SiC (space group P63mc), slip by 1/3[2-1-10] on (0001), 4H polytype, in the shuffle set, under 3% compressive strain along the plane's normal, counting the work against that constant stress by HSE06 on r2SCAN geometries (remark: not checked against measurements) => unstable stacking fault energy (relaxed only along the normal) 4500 mJ/m²